DFT results

- Pt₂NiZn (I4/mmm), (100) surface, 7.8 Å thick film: TM magnetic moment 0.28 μB per atom
- CoNi₂Cu₃ (Pm): HSE06 hybrid DFT magnetic moment 0.61 μB per atom
- VAu₃ (P6₃/mmc), (101̄0) surface, 9.9 Å thick film: r2SCAN meta-GGA (remark: not the ground state) magnetic moment 0.74 μB per atom
- PuI₃ (plutonium triiodide) (Cmcm), 2D slab, 2-layer-thick film: optPBE-vdW magnetic moment 1.25 μB per atom
- BaSrCrO₄ (P2₁/m): HSE06 hybrid DFT magnetic moment 0.29 μB per atom
- CoNiZnGe (F4̄3m), (110) surface, 6.0 Å thick film: HSE12s (remark: doubtful) magnetic moment 0.41 μB per atom
- Mn₂Fe₂PdPt₅Ni₆ (Fmm2): DFT (PBEsol) magnetic moment 1.18 μB per atom
- Rh₂Pd₁₃ (P1̄), (100) surface, 9.0 Å thick film: r2SCAN meta-GGA (remark: doubtful) magnetic moment 0.56 μB per atom